{"compound": "CdAl₄", "space_group": "R-3m, rhombohedral", "system": "(10-11) surface, 5.0-Å-thick slab", "method": "GGA-PBE", "surface energy [J m-2]": 0.7}
{"compound": "Li₄Br₃Cl", "space_group": "Pm-3m, cubic", "method": "GGA-PBE", "cell volume per atom [Å3/atom]": 20}
{"compound": "HfS₂", "space_group": "P6₃/mmc, hexagonal", "system": "nanosheet, 4-layer-thick film", "method": "LDA (VWN)", "computed energy gap [eV]": 0.2, "observed": "bulk HfS2 (phase not stated): band gap 1.96 eV (single crystal, 298 K, indirect, E perpendicular to c, optical transmission)"}
{"compound": "breithauptite (NiSb)", "space_group": "P6₃/mmc, hexagonal", "method": "revPBE", "computed energy gap [eV]": 0.0}
{"compound": "BaTiO₃", "space_group": "Amm2, orthorhombic", "system": "vanadium atom occupying a titanium lattice site, 1/6 substitution", "method": "GGA-PBEsol", "a-axis length [Å]": 3.966, "unit-cell parameter b [Å]": 5.652, "unit cell dimension c [Å]": 5.660, "mean dopant–neighbour distance over the 6 closest atoms [Å]": 1.964, "change in average atomic volume [%]": -1.245}
{"compound": "TiVGeSi₃", "space_group": "C2, monoclinic", "system": "(100) surface, 6.2-Å-thick slab", "method": "GGA-PBEsol", "mean NN distance [Å]": 2.488, "slab thickness d between the centres of the outermost atoms [Å]": 4.470, "smallest interatomic separation [Å]": 2.386}
{"compound": "Zr₈C₃N₅", "space_group": "Cm, monoclinic", "system": "boron atom occupying a carbon lattice site (site 2 of 3), 1/9 substitution", "method": "GGA-PBEsol", "a-axis length [Å]": 10.80, "unit-cell parameter b [Å]": 3.258, "unit cell dimension c [Å]": 11.27, "mean dopant–neighbour distance over the 6 closest atoms [Å]": 2.330, "change in average atomic volume [%]": 0.459}
{"compound": "PtNiGeSi", "space_group": "P4mm, tetragonal", "system": "(110) surface, 9.5-Å-thick slab", "method": "GGA-PBEsol", "WF [eV]": 4.9}